First-principles data

HSE06-D3(BJ)//r2SCAN+rVV10 gives the reaction Hf(NEtMe)4 → Hf(NEtMe)3* + NEtMe* (dissociative adsorption) on monoclinic-phase HfO2(-111) with no adsorbates (surface cell area 1.31 nm²) (remark: r2SCAN+rVV10 missed its lab check on barriers; a higher saddle may lie on the way; a lower path may exist; crowded by its periodic images; the saddle covers only a later part of the step) a ΔETS with reactants at infinite separation as reference of -3.13 eV and an activation energy of the reverse reaction of 0.61 eV.
r2SCAN + Boltzmann transport with a constant mean free path gives Rh2Sb in Pnma, no. 62 (geometry optimized at the r²SCAN level, axis convention b < a < c) (remark: this method missed its lab check) a nH(295 K) from the magnitude of the mean Hall coefficient of 1.46 ×10²² cm⁻³ and a carrier Hall mobility normalised to a mean free path of 1 nm at 295 K of 1.98 cm²/Vs.
ωB97M-V/SMD//B3LYP-D4 with no outer waters gives the reaction [MoO2F(OH)(H2O)2] + HF ⇌ [MoO2F2(H2O)2] + H2O in aqueous solution (remark: not checked against measurements, and ωB97M-V/SMD's mean absolute error on binding constants is 8.1 log units) a base-10 logarithm of the equilibrium constant at 25 °C of 5.6 and a standard reaction Gibbs energy at 25 °C of -32.0 kJ/mol.
HSE06 on r2SCAN geometries gives a Zn atom (neighbours O at 1.92, 1.96 and 1.99 Å; H at 2.11 Å; nearest metal In at 2.79 Å; 2.11 Å from the defect) at an O vacancy holding one H (charge 0; as H on metal; the missing O was bonded to 1 In and 3 Zn; nearest metals In at 1.6 Å, Zn at 2.2 Å, Zn at 2.3 Å, Zn at 3.0 Å and In at 3.2 Å) in amorphous InGaZnO4 (remark: not checked against measurements; a learned potential made the glass; it may ionize in a larger cell; the isotropic part lacks core polarization; this form is never the stable one in HSE06) a ⁶⁷Zn isotropic hyperfine parameter A_iso of 133 MHz, a principal value of A(⁶⁷Zn) with the smallest magnitude of 124 MHz, a ⁶⁷Zn hyperfine coupling Ayy (intermediate-magnitude principal value) of 128 MHz and a largest-magnitude principal value of the ⁶⁷Zn hyperfine tensor of 146 MHz.
PBE0-D3(BJ)//ωB97X-D3(BJ) gives Br⁻ production by DEA to gas-phase LaOBr with LaO as the neutral fragment (remark: not checked against measurements) a thermochemical threshold at 0 K of 1.04 eV.
r2SCAN+rVV10 predicts that the reaction MoO2Cl2 → MoO2Cl* + Cl* at a full inhibitor layer of trimethoxy(propyl)silane (bound by Si(nPr)(OMe)3 → SiC5H13O2* + CH2O* + ½ H2; 2.0 per nm²) on pristine Mo(110) (1.54 nm² surface unit cell) (remark: not checked against measurements; the inhibitors move aside, over an unknown barrier; the top may be a constrained point on the way into the layer) has a ΔE‡ relative to the separated reactants of -0.60 eV.
r2SCAN + a Boltzmann size-effect model predicts that Pd2B in Pnnm ((111) top surface, current along [10-1], single crystal with fully diffuse surfaces) (remark: not checked against measurements; its bulk resistivity comes from a calculation that missed its lab check) has a resistivity at 295 K for a film thickness of 5 nm of 28.5 μΩ-cm, a resistivity at 295 K for a film thickness of 10 nm of 21.6 μΩ-cm and a resistivity at 295 K for a film thickness of 20 nm of 17.7 μΩ-cm.
ωB97X-D3(BJ) predicts that the gas-phase oxidative addition Ru(dmbd)(CO)2 + SiH4 → RuH(SiH3)(dmbd)(CO)2 (dmbd: 2,3-dimethylbutadiene) has a Hirshfeld charge of Ru in the first reactant of 0.30 e, a Si–H bond length (reacting bond, second reactant) of 1.48 Å, a Mayer bond order (MBO) of the reactive Si–H bond in the second reactant of 0.96 and a silicon partial charge in reactant 2 (Hirshfeld scheme) of 0.29 e.
optB88-vdW//rev-vdW-DF2 gives the reaction Ru(acac)2(CO)* → Ru(acac)2* + CO* on Ru(10-15) (acac: acetylacetonate) (remark: the same calculation in rev-vdW-DF2 missed its lab check) a barrier height from the adsorbed reactant to the transition state of 0.01 eV.
rev-vdW-DF2 predicts that C2H2 adsorbed on the Si-terminated CoSi2(111) surface (remark: this method missed its lab check on binding energies) has a Gibbs free energy change on adsorption (harmonic) at 200 °C and 10 Pa of -1.18 eV, a Gibbs free energy change on adsorption (harmonic) at 300 °C and 10 Pa of -0.92 eV and a Gibbs free energy change on adsorption (harmonic) at 400 °C and 10 Pa of -0.65 eV.
PBE0-D3(BJ)/SMD//B3LYP-D4 gives the aqueous cleavage of the Si-Si bond of SiH2(OH)-SiH2BH3⁻ (a cluster model of boron-doped silicon) by OH⁻ (1 M etchant, 3 more waters treated explicitly, associative channel, distinct from the lowest-lying path found) (remark: this method missed its lab check; continuum solvation is poor at so high a charge) a Gibbs energy of activation at 25 °C taken as the largest increase from the reactants or any preceding minimum of 95.1 kJ/mol.
r2SCAN+rVV10 gives the reaction H* + H* → H2(g) (recombinative desorption) at the two atoms of one dimer (Si-H and Si-H) on H-covered Si0.25Ge0.75(001)-2×1, strained to the lattice of Si (−3.0%) (2.36 nm² cell) (remark: not checked against measurements; one random arrangement of the alloy) a reaction energy to the separated products of 2.17 eV, a reaction energy, final state = products on the surface before desorption of 2.12 eV and an energy cost of desorbing the gaseous product from the surface of 0.05 eV.